Calculated properties

MgAgAs-type LuPtSb, (110) face, slab thickness = 11.4 Å
functional: DFT (PBEsol)
computed band-gap energy: 0.00 eV

cubic SrTiO3 (Pm-3m)
functional: DD-r2SCANH
computed max. energy gap near EF: 3.739 eV
computed energy gap between occupied and unoccupied states: 3.739 eV
observed: band gap 3.2 eV (cubic perovskite)

rhombohedral NaF3 (R-3m), (11-20) face, slab thickness = 7.4 Å
functional: vdW-DF2
VBM depth below vacuum: 8.48 eV

tetragonal Al2CS (I-42d)
functional: DFT (PBEsol)
C33: 169.4 GPa
C44: 94.00 GPa
polycrystalline Poisson's ratio ν (Hill average): 0.260
longitudinal sound velocity vl (polycrystalline): 8.760 km s⁻¹
shear sound speed (polycrystalline): 4.986 km s⁻¹
Debye characteristic temperature from elastic data: 666.4 K

monoclinic BaSbAs2 (C2/m)
functional: r2SCAN meta-GGA
volume per atom: 30.3 Å³/atom

rhombohedral Ta2Nb5 (R-3m), (10-11) face, slab thickness = 7.9 Å
functional: r2SCAN+SOC
E_surf: 2.62 J/m^2

rock-salt GaN (Fm-3m), (110) face, slab thickness = 13.4 Å
functional: HSE12
computed band-gap energy: 1.36 eV
observed: bulk GaN (P63mc): band gap 3.39 eV (bulk)

triclinic Ca2AlGaO5 (P1)
functional: MACE-MPA-0+D3(BJ) (machine-learned potential)
bulk modulus K: 141 GPa

trigonal CrCdO6I (P312), (11-20) face, slab thickness = 5.1 Å
functional: DFT (PBEsol)
remark: not the ground state
E_surf: 0.19 J/m^2

hexagonal SmPdP (P63/mmc)
functional: DFT (PBEsol)
magnetization M: 1.81 μB per atom

monoclinic InPS2Se2 (C2), (100) face, slab thickness = 5.9 Å
functional: r2SCAN meta-GGA
electron affinity: 4.47 eV

orthorhombic Sc2ZrNi4Si4 (Immm), substitutional Ga on the Si site (Ga_Si) (6-fold site), on 1 of 16 sublattice sites
functional: r2SCAN+rVV10
mean density of states in a window of roughly ±0.4 eV centred on EF: 0.499 states/eV per atom

rhombohedral V3Ru2Fe2 (R-3m), (0001) face, slab thickness = 5.9 Å
functional: DFT (PBEsol)
remark: doubtful
magnetization M: 0.29 μB per atom

cubic Fe7GaN2 (Fm-3m), substitutional O on the N site (O_N), on 1 of 8 sublattice sites
functional: HSE06 hybrid DFT
M_tot per cell: 74.03 μB
largest on-site spin moment: 3.195 μB

hexagonal Mo3GaSe3 (P63/m), substitutional Pb on the Ga site (Pb_Ga), on 1 of 4 sublattice sites
functional: DFT (PBEsol)
computed energy gap between occupied and unoccupied states: 0.000 eV

monoclinic ScInGaN3 (Cm), neutral Sc on the Ga site (Sc_Ga) (site 1 of 2), vs. pure elements, 36 atoms/cell
functional: r2SCAN+D3(BJ)-ATM
formation energy E_f: -2.82 eV

orthorhombic Si2CGe (Cmm2), neutral missing Ge atom (v_Ge) (site 2 of 2), simulation box of 32 atoms
functional: DFT (PBEsol)
mean density of states in a window of roughly ±0.4 eV centred on EF: 0.174 states/eV per atom

rhombohedral Ti3Nb2Al2 (R-3m), (0001) face, slab thickness = 13.3 Å
functional: rev-vdW-DF2
mean density of states in a window of roughly ±0.2 eV centred on EF: 1.201 states/eV per atom

tetragonal BaZn2AlSn (I4mm), (100) face, slab thickness = 9.2 Å
functional: HSE06 hybrid DFT
mean density of states in a window of roughly ±0.2 eV centred on EF: 0.387 states/eV per atom

MoCu2Ru2Ni3 (Pmm2)
functional: vdW-DF2
mean density of states in a window of roughly ±0.4 eV centred on EF: 1.266 states/eV per atom
mixing enthalpy with respect to Pmm2 MoRu4Ni3 and Pmm2 MoCu4Ni3: 30.82 meV per atom

ZnTe
functional: SCAN+rVV10
computed max. energy gap near EF: 1.533 eV
computed energy gap between occupied and unoccupied states: 1.533 eV
observed: band gap 2.28 eV (cubic, 300 K, direct)

cubic K2ZrTaO6 (Fm-3m)
functional: DFT (PBEsol)
mean density of states in a window of roughly ±0.4 eV centred on EF: 0.481 states/eV per atom

HfCoSi (Pnma)
functional: WC
mean density of states in a window of roughly ±0.4 eV centred on EF: 0.681 states/eV per atom

monoclinic Sc4SbTeS2 (P2/m)
functional: HSE06 hybrid DFT
volume per atom: 21.0 Å³/atom